monoclinic Cs₂Rb₄Au₆Sb₃As (space group Pm) by N12 => heat of formation -0.4 eV/atom
Pt4ZnAu3 (space group Fmm2) by r²SCAN => DOS near EF (about ±0.4 eV) 0.698 states/eV per atom, arithmetic mean of the Voigt and Reuss shear moduli 38.39 GPa, E_VRH 108.2 GPa, ΔE_mix vs. Pmmn PtZn and Pmmn PtAu -13.00 meV per atom, isotropic Poisson ratio (VRH) 0.409, aggregate compressional wave velocity VP 3.650 km/s
MgAuZn2 (space group I-4m2), (100) surface, 12.2 Å film by r²SCAN => work function 4.2 eV
orthorhombic ordered Mg₀.₅Cd₀.₅O (space group Pmmn) by HSE06 => computed Eg 2.6 eV
tetragonal Rh₈Pt (space group I4/mmm) by PBEsol => bulk modulus B0 296 GPa
trigonal CsFeGaF₆ (space group P312) by PET-OMat-S (machine-learned potential) => single-crystal elastic constant C44 11.64 GPa, isotropic Poisson ratio (VRH) 0.324, aggregate compressional wave velocity VP 3.662 km/s, transverse elastic wave velocity in the polycrystal 1.868 km/s, Debye temperature ΘD from the average sound velocity 234.4 K
SrSc2O4 (space group Cmcm), neutral Sc vacancy, 42-atom cell by r2SCAN+D3(BJ) => total spin moment ms of the cell 3 μ_B, maximum local spin moment 0.805 μ_B
tetragonal Cs₂ZnF₅ (space group P4/mmm) by r2SCAN+SOC (remark: doubtful: the average over energy may be far from the value at the Fermi level itself, and can even change the other way) => DOS near EF (about ±0.4 eV) 0.510 states/eV per atom